{"compound": "N(CH3)2 adsorbed on Al/Cu-terminated θ-CuAl2(101)", "method": "RPBE//rev-vdW-DF2", "remark": "the same calculation in rev-vdW-DF2 missed its lab check", "formation energy (against CH4(g), NH3(g) and H2(g)) [eV]": 1.85}